Computed values

HSE06 run on BaGa₂As₂O₇ [R32] finished: calculated band gap = 5.41 eV
derived from AMSET without the carriers' screening of phonons (r²SCAN's bands fitted to HSE06's, with spin-orbit coupling), and from the phonons' Boltzmann equation (r²SCAN) run on MgHgTe₂ [I4̄2d], temperature: 300 finished: peak p-type ZT at 600 K with the lattice thermal conductivity scaled from 300 K = 0.803
r²SCAN+DMFT at 600 K run on V₃N₂ [R3̄c] (remark: with mostly assumed scattering) finished: paramagnetic-state electron thermal conductivity at 600 K from dynamical mean-field theory = 21.8 W m⁻¹ K⁻¹
r2SCAN run on palladium sulfate (PdSO₄) [C2/c] finished: calculated band gap = 1.47 eV
r²SCAN+U with independent particles and r²SCAN+U's gap run on Ba₈Y₄CuW₃O₂₄ [I4/mmm] finished: IPA optical dielectric constant = 4.70, α at λ = 589 nm = 0.04 per μm, maximum theoretical power conversion efficiency (PCE) of a solar absorber layer 30 nm thick = 1.17 %
PBEsol run on (101)-oriented Zr₆Sn₂O surface [P4/mnc] finished: specific surface energy = 1.49 J/m²
r2SCAN run on Cd₅SeS₄ [R3m] finished: E_form = -0.79 eV per atom
r2SCAN run on In₃CrF₆ [R3̄] finished: bulk elastic modulus = 25 GPa
r2SCAN run on (111)-oriented Th₂Pd surface [I4/mcm] finished: specific surface energy = 1.32 J/m²
Boltzmann equation in the hybrid HSE06 run on LaGaTe₂ [R3̄m], temperature: 300, grain: 20 finished: mean phonon thermal conductivity at 300 K from Boltzmann transport with the HSE06 hybrid functional = 0.86 W m⁻¹ K⁻¹, lowest principal lattice thermal conductivity (LTC) at 300 K from an HSE06 phonon BTE calculation = 0.65 W m⁻¹ K⁻¹, max/min LTC anisotropy at 300 K (DFT-HSE06 + BTE) = 1.50, average phonon linewidth-to-frequency ratio at 300 K from the Boltzmann transport equation with HSE06 = 5.13 %, relative coherence contribution to the lattice thermal conductivity at 300 K (BTE, HSE06) = 9.64 %, κ_l,avg (HSE06, T = 300 K, grain size 20 nm) = 0.590 W m⁻¹ K⁻¹
an independent-particle absorption spectrum (r²SCAN, shifted to HSE06's gap) run on tetragonal lanthanum oxyfluoride finished: calculated optical absorption edge minus bandgap = 0.27 eV, optical anisotropy Δn (589 nm) = 0.046, refractive index at a wavelength of 589 nm = 1.82
r²SCAN+rVV10 run on boron subarsenide (B₆As) [R3̄m], (101̄1) facet finished: specific surface energy = 2.44 J/m²